First-principles data

When a neutral O atom on As's site in pristine GaAs(001) c(4×4)β (slab model with a 1.28 nm² lateral cell) is calculated with rev-vdW-DF2//r²SCAN+rVV10 (remark: r2SCAN+rVV10 missed its lab check; includes a rearrangement of the surface; the dopant has lost some of that site's bonds), the segregation energy to the first (surface) atomic layer, referenced to the eighth layer (negative if favorable) is 0.32 eV, the segregation energy from the eighth atomic layer to the second atomic layer (a fourfold site next to two anions) (negative if favourable) is -0.42 eV, the segregation energy from the eighth atomic layer to the second atomic layer (a threefold site next to one anion) (negative if favourable) is -0.81 eV and the segregation energy from layer 8 to layer 6, negative if favorable is -0.07 eV.